| Compound | Symmetry | System | Functional | Remark | Result |
|---|---|---|---|---|---|
| TiAlN2 | I41/amd | Mn migration by the interstitial mechanism, an ordered alloy | optB86b-vdW on r2SCAN geometries | not checked against measurements | Em (3D) 0.72 eV; solution energy at the highest saddle point, relative to bulk Mn 7.94 eV |
| hafnium(IV) oxide | #29 | Ti hopping between interstitial positions, path: the lowest for long-range travel along one line, charge +4 | DFT-HSE06 | not checked against measurements | E_mig 2.80 eV; migration volume ΔVm = ∂Em/∂P -3.2 Å3; strain derivative of the migration barrier for biaxial strain in the (001) plane (tensile positive) 105 meV/%; dE_m/dε (uniaxial stress ∥ [100], tensile ε > 0) 75 meV/% |
| moly disilicide | #139 | Vac_Mo migration, diffusion of a constituent element | RPBE on r2SCAN geometries | not checked against measurements; a structure wasn't relaxed in its final electronic state; activation energies built on it missed their lab check | activation energy for migration within the (001) plane 5.95 eV; upper limit on the migration energy for diffusion in all three dimensions 8.48 eV |
| nickel monoaluminide | #221 | Ta diffusion by exchange with a vacancy, Al-site substitutional–vacancy pair, vacancy also on the Al site | PBEsol on r2SCAN geometries | not checked against measurements; an upper bound; activation energies built on it missed their lab check | Em (3D) 2.10 eV; maximum saddle-point energy of the dopant-moving jumps, with the lowest dopant–vacancy pair as zero 2.10 eV |
| Al adatom on Al-terminated θ-CuAl2(211) | - | bulk-truncated surface, most stable termination | DFT-PBEsol | the same calculation in r2SCAN missed its lab check on pure metals' adatoms; this ideal face wouldn't be stable in equilibrium | Em (∥ [-111]) 0.73 eV; Arrhenius activation energy for diffusion (formation + migration) in direction [-111], stoichiometric material at 300 °C 0.90 eV; migration energy barrier transverse to [-111] 0.98 eV; total activation energy of diffusion (E_form + E_mig), direction perpendicular to [-111], stoichiometric crystal at 300 °C 1.15 eV |
| indium gallium zinc oxide | #10 | Pt hopping between interstitial positions, with its cations ordered, path: the lowest for long-range travel along one line, charge +2 | DFT-HSE06 | not checked against measurements | E_mig 2.48 eV |
| diffusion of the Ni vacancy in bulk fluorite NiSi2 | - | - | RPBE | not checked against measurements | E_mig 1.84 eV |
| 4H-carborundum | - | Mo hopping between interstitial positions, path: the lowest for long-range travel within one plane, charge +1 | DFT-HSE06 | not checked against measurements | E_mig 3.67 eV |
| diffusion of the Si vacancy in bulk MnP-type NiSi | - | - | DFT-r2SCAN | not checked against measurements | E_mig 0.96 eV |
| Pt adatom on Al/Pt-terminated fluorite PtAl2(110) | - | bulk-terminated surface | DFT-PBEsol | the same calculation in r2SCAN missed its lab check on pure metals' adatoms; this ideal face wouldn't be stable in equilibrium | Em (∥ [-110]) 2.18 eV; migration energy barrier transverse to [-110] 2.77 eV |
| the Rh adatom on Rh-terminated Pnma Rh2Si(100) | - | ideal cut, lowest-energy termination | DFT-r2SCAN | this method missed its lab check on pure metals' adatoms; a lower path may exist | migration energy barrier transverse to [010] 1.53 eV; total activation energy of diffusion (E_form + E_mig), direction perpendicular to [010], stoichiometric crystal at 300 °C 2.02 eV |
| wolfram | #229 | Li diffusion by exchange with a vacancy, W-site substitutional–vacancy pair, vacancy also on the W site | DFT-r2SCAN | not checked against measurements | Em (3D) 1.87 eV; maximum saddle-point energy of the dopant-moving jumps, with the lowest dopant–vacancy pair as zero 0.57 eV; solute–vacancy binding energy (positive = attractive) 0.03 eV |
| homoepitaxial Rh adatom on fcc Rh(100) | - | bulk-terminated surface | RPBE | the same calculation in r2SCAN missed its lab check | energy barrier to migration 0.88 eV; activation energy of diffusion, formation plus migration 1.53 eV |
| rutile SnO2 | P42/mnm | Si migration by the vacancy mechanism, path: the lowest for long-range travel along one line, on Sn's site, paired with a vacancy of Sn, charge -4 | DFT-r2SCAN | not checked against measurements | E_mig 2.37 eV |
| WC | P-6m2 | Si migration by the vacancy mechanism, on W's site, paired with a vacancy of W | DFT-r2SCAN | not checked against measurements; activation energies built on it missed their lab check | activation energy for migration within the (001) plane 3.51 eV; upper limit on the migration energy for diffusion in all three dimensions 4.32 eV; maximum saddle-point energy of the dopant-moving jumps, with the lowest dopant–vacancy pair as zero 0.70 eV |
| Al2 La1 | #227 | Al_i | RPBE | the same calculation in r2SCAN missed its lab check on diffusion in compounds | E_mig 0.12 eV; activation enthalpy of diffusion, ΔHf + ΔHm, at stoichiometry and 300 °C 2.96 eV |
| zircon-type hafnium(IV) silicate | - | B hopping between interstitial positions, path: the lowest for long-range travel along one line, charge -1 | DFT-HSE06 | not checked against measurements | E_mig 1.35 eV |
| carbon | #227 | Ag hopping between interstitial positions, path: the lowest for long-range travel, charge +1 | DFT-HSE06 | - | E_mig 3.83 eV |
| Al adatom on the Al termination of I4/mmm-Al4Ca(101) | - | bulk-truncated surface, most stable termination | RPBE | the same calculation in r2SCAN missed its lab check on pure metals' adatoms; this ideal face wouldn't be stable in equilibrium | Em (∥ [010]) 0.48 eV; ΔE_mig (∥ [010], relative to lowest metastable state on path) 0.45 eV; migration energy barrier transverse to [010] 0.88 eV |
| diffusion of the Si vacancy along the (114)[1-10] symmetric tilt grain boundary in C11b WSi2 | - | - | DFT-PBEsol | not checked against measurements | activation energy for migration along [1-10] 0.41 eV; activation energy for migration along [22-1] 2.29 eV; lowest activation energy for migration along the boundary minus that in the bulk -0.26 eV; migration barrier in the easiest direction minus the bulk's, plus the segregation energy -2.37 eV |
| tungsten hemicarbide | #162 | Vac_W migration, diffusion of a constituent element | DFT-r2SCAN | not checked against measurements; activation energies built on it missed their lab check | Em along [001] 2.68 eV; upper limit on the migration energy for diffusion in all three dimensions 3.04 eV |
| in-plane diffusion of the Al self-interstitial at the Σ5 (210)[001] symmetric tilt GB of CsCl-type RuAl | - | - | RPBE | not checked against measurements | activation energy for migration along [001] 1.21 eV; activation energy for migration along [1-20] 2.77 eV |
| Co adatom on Si-terminated fluorite CoSi2(111) | - | bulk-truncated surface, most stable termination | DFT-PBEsol | the same calculation in r2SCAN missed its lab check on pure metals' adatoms; a lower form of the defect may exist; this ideal face wouldn't be stable in equilibrium | energy barrier to migration 1.67 eV; diffusion activation energy including the defect formation energy, for the stoichiometric crystal at 300 °C 2.70 eV |
| monoclinic ZrO2 | P21/c | Si migration by the interstitial mechanism, path: the lowest for long-range travel within one plane, charge +4 | DFT-r2SCAN | not checked against measurements | E_mig 2.24 eV; migration volume ΔVm = ∂Em/∂P -7.7 Å3; strain derivative of the migration barrier for biaxial strain in the (001) plane (tensile positive) -77 meV/%; dE_m/dε (uniaxial stress ∥ [100], tensile ε > 0) 158 meV/% |
| diffusion of the interstitial H along the Σ13 (510)[001] symmetric tilt grain boundary in diamond-cubic Si | - | charge state q = +1 | DFT-PBEsol | not checked against measurements; no finite-size charge correction | activation energy for migration along [001] 0.69 eV; activation energy for migration along [1-50] 0.71 eV; lowest activation energy for migration along the boundary minus that in the bulk 0.38 eV |
| tantalum(IV) carbide | #225 | Ni hopping between interstitial positions | HSE06 on r2SCAN geometries | not checked against measurements; a hybrid on so coarse a k-mesh is unreliable in a metal | Em (3D) 2.64 eV |
| cobalt monosilicide | #198 | Co_i | DFT-PBEsol | the same calculation in r2SCAN missed its lab check on diffusion in compounds | E_mig 1.29 eV; activation enthalpy of diffusion, ΔHf + ΔHm, at stoichiometry and 300 °C 5.82 eV |
| C54 titanium disilicide | - | diffusion of the Ni_Ti-Vac_Ti complex, path: the lowest for long-range travel along one line | DFT-r2SCAN | not checked against measurements | E_mig 3.85 eV; migration volume ΔVm = ∂Em/∂P 11.0 Å3; strain derivative of the migration barrier for biaxial strain in the (001) plane (tensile positive) -183 meV/%; dE_m/dε (uniaxial stress ∥ [100], tensile ε > 0) -42 meV/% |
| diffusion of the Si self-interstitial along the coincidence interface of tetragonal WSi2(110) with N-terminated TiN(111) | - | matched at 4:9 surface cells, rotated by 0.2°, TiN strained by 1.2% and 0.4% | DFT-r2SCAN | this method missed its lab check; an idealized interface | activation energy for migration along [-111] 1.24 eV; in-plane migration barrier perpendicular to [-111] 1.24 eV; lowest activation energy for migration along the boundary minus that in the bulk 0.80 eV; migration barrier in the easiest direction minus the bulk's, plus the segregation energy -5.74 eV |
| the Si vacancy on Si-terminated MnP-type RhSi(001) | - | ideal cut, lowest-energy termination | DFT-r2SCAN | this method missed its lab check on pure metals' adatoms; this ideal face wouldn't be stable in equilibrium | Em (∥ [010]) 0.93 eV |
| N2 Ta1 Ti1 | #141 | Ru diffusion by exchange with a vacancy, ordered-alloy cell, substitutional defect at N as a complex with a N monovacancy | optB86b-vdW on r2SCAN geometries | not checked against measurements; activation energies built on it missed their lab check | Em (3D) 2.23 eV; maximum saddle-point energy of the dopant-moving jumps, with the lowest dopant–vacancy pair as zero 2.23 eV |
| Al6 Re1 | #63 | Vac_Re | DFT-PBEsol | the same calculation in r2SCAN missed its lab check on diffusion in compounds; a lower path may exist; may not be converged with the cell's size | migration energy along a 4.13 eV; Qa (E_f + Em), stoichiometric crystal at 300 °C 5.35 eV; Em along b 4.13 eV; activation energy for diffusion along b (formation + migration), stoichiometric crystal at 300 °C 5.35 eV; Em along c 4.27 eV; activation enthalpy for diffusion parallel to c, ΔHf + ΔHm, at stoichiometry and 300 °C 5.50 eV |